Computed values

orthorhombic ordered In0.25Al0.75P (space group Amm2) (biaxially strained by +2% in the (100) plane) was studied in evGW0@PBEsol, where its computed bandgap equals 1.87 eV.

rhombohedral SrBiFeNbO6 (space group R3) (biaxially strained by -1.5% in the (0001) plane) was studied in SevenNet-l3i5 (machine-learned potential), where its E_strain equals 4.028 meV per atom and its mean in-plane normal stress in the tension-positive convention equals -3.116 GPa.

C7H9NO6S (space group P-1) was studied in r2SCAN+D3(BJ) (remark: without LO-TO splitting), where its highest-frequency Γ mode without LO–TO splitting equals 3233 cm^-1.

orthorhombic SnGaCl5 (space group Immm) was studied in SevenNet-l3i5 (machine-learned potential), where its E_f equals -0.97 eV/atom.